Simulation summary

Formula, Symmetry, Functional, Second-order elastic constant C11 [GPa], Second-order elastic constant C12 [GPa], Second-order elastic constant C13 [GPa], Second-order elastic constant C33 [GPa], Second-order elastic constant C44 [GPa]
CoCuAl₆, P6̄m2, PET-OMat-S (machine-learned potential), 132.4, 142.0, 53.44, 184.2, 25.51